When HCOOH(ads) → HCOO(ads) + H(ads) on Mo(110) at a PF3 precoverage of 3.6 nm⁻² (1.12 nm² cell) is calculated with RPBE//rev-vdW-DF2 (remark: any barrier to entering the layer is left out), the Ea,app (from the gas-phase reactant) is -0.07 eV.
When Ta on In's site in zinc-blende InP (F-43m) (net spin 1 μB at charge +1 and 2 μB at charge 0) is calculated with r2SCAN (remark: such values missed their lab check), the PL FWHM (0 K, electron capture, initial charge +1) is 0.12 eV and the luminescence band width at 0 K for capture of a hole by the defect with charge 0 is 0.12 eV.
We ran rev-vdW-DF2 on the band of the antisymmetric deformation of CH3 bonded to C (2 modes per cell) at the reacting site after the step Pt(MeCp)Me3 → Pt(MeCp)Me2* + Me* on Ru(0001) surface with a (2×2) overlayer of O in hcp hollows at 0.25 ML coverage (1.0 nm² cell) (remark: such values missed their lab check in r2SCAN+rVV10; the product may have lower forms) and found that its harmonic vibrational frequency (intensity-weighted average) is 1433 cm^-1.
When the first transition state in the aqueous oxidation of the Si-Si bond of SiHF2-SiH3 (a cluster model of silicon) by peracetic acid with HF (3 further explicit waters, etchant at 1 mol/L, its parts already together, multistep oxidation; at this point: Si-O forms and 3 H transfers) is calculated with B3LYP-D4/C-PCM, the Si-Si bond distance (bond to the leaving group) is 2.345 Å, the absolute value of the imaginary frequency is 497 cm^-1, the length of the partially formed Si-O bond is 2.117 Å and the angle between the forming bond and the leaving-group bond is 88 degrees.